Calculations on the gas-phase ligand exchange TiCpCl3 + SiH3N(CH3)2 → Ti(N(CH3)2)CpCl2 + SiH3Cl with ωB97X-D3(BJ) yield a Ti-Cl distance (reacting bond in the first reactant) of 2.21 Å, a Ti-Cl Mayer bond order (reacting bond in the first reactant) of 1.14, a Hirshfeld charge on the Ti in the first reactant of 0.35 e, a Si-N distance (reacting bond in the second reactant) of 1.72 Å, a Si-N Mayer bond order (reacting bond in the second reactant) of 1.11 and a Hirshfeld charge on the Si in the second reactant of 0.34 e.